Simulation summary

| Compound | Symmetry | Case | Theory | Remark | Result |
|---|---|---|---|---|---|
| H loss from cyclic CH2CH2CH2CH2CH2* to cyclic CH2CH2CH2CH2CH* and adsorbed H on Al-terminated RuAl(100) | - | - | harmonic transition-state theory on r²SCAN+rVV10//rev-vdW-DF2 | the same calculation in rev-vdW-DF2 missed its lab check on barriers | log10(k1/s⁻¹), forward step, T = 200 °C -0.1; log10(k1/s⁻¹), forward step, T = 300 °C 1.9; log10(k1/s⁻¹), forward step, T = 400 °C 3.3; log10 of the reverse rate coefficient in s⁻¹ per surface site at 300 °C, for unit coverages of the reacting species 4.0; log10 of the reactive sticking probability at 300 °C -10.4 |
| one Ni atom on a substrate-free 1H-MoTe2 single layer with an isolated Te vacancy in the upper atomic plane of Te | - | - | RPBE on r²SCAN+rVV10 geometries | the same calculation in r2SCAN+rVV10 missed its lab check | binding energy at the global-minimum site with respect to the free atom, positive if bound 3.83 eV; transition-state energy for penetration relative to the free atom -2.85 eV |
| clean W(110) | - | reaction Mo(MeCp)(CO)2(NO) → Mo(MeCp)(CO)(NO)* + CO* (Mo(MeCp)(CO)2(NO) = dicarbonyl(methylcyclopentadienyl)(nitrosyl)molybdenum) at a full inhibitor layer of acetic acid (bound by AcOH → C2H3O2* + ½ H2; 7.4 per nm²), less one molecule per cell,, lateral cell area: 1.48 nm² | rev-vdW-DF2//r²SCAN+rVV10 | not checked against measurements; other bonds change too; the inhibitors move aside, over an unknown barrier | reaction energy to the adsorbed products, relative to the separated reactants 0.14 eV |
| copper disulfide | Pnnm, #58 | - | LAK | not checked against measurements | G/A (ballistic) across (111) 0.613 ×10¹⁵ S/m²; orientation-averaged ballistic conductance per unit area 0.612 ×10¹⁵ S/m² |
| gas-phase reaction RuCp(allyl)(CO) + NH3 → RuCp(NH2)(CO) + propene | - | - | PBE0-D3(BJ) | not checked against measurements; the saddle lies below the separated products; the barrier from the reactants' complex may be much higher | single-step enthalpy of the transition state relative to separated reactants at 298 K 88.9 kJ mol⁻¹; activation entropy at 298 K and 1 bar for a single step, relative to separated reactants -149 J/(mol K) |
| gas-phase dissociative ionization e⁻ + B(CH2SiMe3)Cl2 → B(CH2SiMe3)Cl⁺ + Cl + 2 e⁻ | - | - | B2GP-PLYP-D3(BJ)//ωB97X-D3(BJ) | not checked against measurements | Eth (thermochemical, 0 K) 11.18 eV |
| amorphous HfO2 with 6.7 OH per nm² | - | surface Hf atom (bonded to 6 O, and to F of the adsorbate; 3.3 Å below the adsorbate-free surface's top heavy atom) beside intact adsorbed CHF3, coverage 0.84 per nm² | r²SCAN ΔSCF on r²SCAN+rVV10 geometries | its lab check passed, but had no case like this; one small patch, and a learned potential made the glass; its calibration, in a metal, may not carry over; less sure for a transition metal in a compound | Hf 4f7/2 XPS binding energy referred to the vacuum level of the surface before adsorption and calibrated to a single measured peak 20.83 eV |
| lone potassium adatom on suspended monolayer 1H-WSe2 with a tungsten monovacancy | - | adsorption from the upper side, relaxed | r²SCAN+rVV10 | this method missed its lab check | out-of-plane position relative to the sheet centre plane 4.07 Å |
| Cu2TiAl | Fm-3m | (001) top surface, current in that plane and perpendicular to [110], single crystal with fully diffuse surfaces | r²SCAN + a Boltzmann size-effect model | not checked against measurements; its bulk resistivity comes from a calculation that missed its lab check | resistivity at 295 K for a film thickness of 5 nm 23.6 μΩ cm; resistivity at 295 K for a film thickness of 10 nm 19.7 μΩ cm; resistivity at 295 K for a film thickness of 20 nm 17.6 μΩ cm |
| substitutional N at the O site in amorphous InGaZnO4 | - | at an O site with original bond lengths of 1.85 and 1.86 Å (Ga–O) and 2.11 Å (Zn–O), EF at the CBM, relative to ½N2 and ½O2 | HISS | a learned potential made the glass; not checked against measurements, and a related check on crystals missed; a single hole may be bound too weakly; one site in one model | E^f (q = 0) 4.59 eV |
| initially bare Cu(110), after adsorbing 16.7 O per nm² | - | 0.72 nm² cell | r²SCAN+rVV10 | a rebuilt layer, which a real surface needn't reach; r2SCAN+rVV10's magnetism here may be an artefact | average Bader partial charge on added O with 4-fold Cu coordination and at least one bonded Cu more than 0.6 Å above it -1.10 e; average bond distance r(O–Cu) for added O located more than 0.6 Å below the topmost of its 4 bonded Cu 1.918 Å |
| gaseous NiOBr⁻ | - | triplet, anion of: bromooxonickel | ωB97X-D3(BJ) | - | charge on the Ni atom from Hirshfeld population analysis (HPA) -0.02 e; charge on the O atom from Hirshfeld population analysis (HPA) -0.54 e; charge on the Br atom from Hirshfeld population analysis (HPA) -0.44 e; Hirshfeld atomic spin population of nickel 1.28; Hirshfeld atomic spin population of oxygen 0.66; Hirshfeld atomic spin population of bromine 0.06 |
| cobalt disilicide | Fm-3m, #225 | In interstitial defect | RPBE | not checked against measurements; may not be converged with the cell's size | relative formation energy of In (most stable site = 0) under extreme Co-rich conditions, at which a native defect forms at no energy cost 2.89 eV; relative formation energy of In (most stable site = 0) under extreme Si-rich conditions, at which a native defect forms at no energy cost 2.43 eV; relative formation energy of In (most stable site = 0) at chemical potentials midway between the two limits 2.66 eV |
| gas-phase reaction Fe(C2H4)(CO)4 → Fe(C2H4)(CO)3 + CO | - | - | ωB97M-V//PBE0-D3(BJ) | this method missed its lab check; unsure, as CCSD(T) disagrees; a ground state's spin is unsure | bond strength as the dissociation enthalpy at T = 298 K 127.0 kJ mol⁻¹; ΔG (298 K, 1 bar) 69 kJ mol⁻¹; ΔG (500 K, 1 bar) 30 kJ mol⁻¹; ΔG (700 K, 1 bar) -9 kJ mol⁻¹ |
| adsorbate-free Ge(001)-(2×1) | - | reaction B (adatom) + Ge (top layer) → B (top layer) + Ge (adatom) (incorporation of an adatom), 2.56 nm² slab cell | r²SCAN+rVV10 | includes a rearrangement of the surface | mean B-host bond distance (B in the surface layer) 2.12 Å |
| gas-phase ion-pair dissociation e⁻ + Ge(O)H → GeO⁺ + H⁻ + e⁻ | - | - | ωB97M-V//ωB97X-D3(BJ) | not checked against measurements; unsure, as CCSD(T) disagrees | Eth (thermochemical, 0 K) 10.54 eV |
| HF on hydroxylated wurtzite ZnO(0001) (5.6 bridging OH/nm²) | - | molecular adsorbate, areal density 0.92 nm⁻² | r²SCAN+rVV10 | the slab has an unscreened polarization field; at best metastable, as a reacted form is lower in r2SCAN+rVV10 | shortest bond length between an H atom of the adsorbate and an Zn atom of the surface 2.20 Å; minimum H-bond length, adsorbate F-H···O (H···acceptor distance) 1.54 Å; largest F-H bond length change, adsorbed minus free molecule 0.064 Å |
| corundum (alumina) | - | complex of a C-for-Al substitution and the Al vacancy, charge +2, spin 2, about C1 symmetry, nucleus: C with 3 O at 1.28 to 1.29 Å, part of the defect, 6.49 Å from the atom with the most spin | r²SCAN on HSE06 geometries | the ground state is unsure | integrated spin magnetization in the atom's Voronoi volume -0.001 electrons |
| the aqueous half-reaction [Au(C2O4)(H2O)2]⁺ + 2 e⁻ ⇌ [Au(C2O4)(H2O)]⁻ + H2O | - | ligand, in any protonation state: oxalate | ωB97M-V/SMD//B3LYP-D4 with no outer waters and a literature proton hydration energy | this method missed its lab check; the method's mean absolute error on like measurements is 0.49 V | standard reduction potential vs. SHE 1.54 V |
| BCl3* on Co(0001) | - | - | detailed balance with unit sticking on optB88-vdW//rev-vdW-DF2 | the same calculation in rev-vdW-DF2 missed its lab check on binding energies | lg(k_des/s⁻¹) at T = 200 °C 3.6; lg(k_des/s⁻¹) at T = 300 °C 5.7; lg(k_des/s⁻¹) at T = 400 °C 7.1 |
| native-oxide model for ruthenium consisting of a disordered RuO2 layer on Ru(0001) with 3.8 OH per square nanometre | - | TiCl4 adsorbed, lateral cell area: 1.57 nm² | RPBE//r²SCAN+rVV10 | not checked against measurements; a structure isn't fully relaxed; its electronic state is in doubt; one patch of a glass that a learned potential made; the reference surface relaxed to a lower form | energy change on adsorption of the intact molecule (negative if bound) -0.41 eV |
| Zr3Al | Pm-3m | interstitial Cl | r2SCAN | not checked against measurements | relative formation energy of Cl (most stable site = 0) under extreme Zr-rich conditions, at which a native defect forms at no energy cost 0.63 eV; relative formation energy of Cl (most stable site = 0) under extreme Al-rich conditions, at which a native defect forms at no energy cost 0.41 eV; relative formation energy of Cl (most stable site = 0) at chemical potentials midway between the two limits 0.20 eV |
| clean MgO(100) surface | - | etch step COF2(g) → COF (on 1 Mg and 1 O) + F (on 2 Mg) (COF2 breaking its C-F bond), periodic slab with a lateral area of 1.41 nm² | rev-vdW-DF2//r²SCAN+rVV10 | not checked against measurements; the product is barely a minimum | product energy relative to the separated reactants -0.66 eV |
| Cu2O(100) with 5.6 bridging OH per nm² (a model of copper's native oxide) | - | reaction [C5H7O2]* + HfCl4 → Cl* + [C5H7O2]HfCl3* at a full inhibitor layer of acetylacetone (enol) (bound by Hacac + OH* → C5H7O2* + H2O; 2.8 per nm²), 1.43 nm² cell, gas at 10 Pa | transition-state theory on r²SCAN+rVV10 | not checked against measurements; a product has no bond to the surface, and might desorb; from a constrained structure, not a true saddle; other bonds change too; with estimated vibrations | common logarithm of the rate coefficient for the reverse process (per second) at 250 °C 2.0 |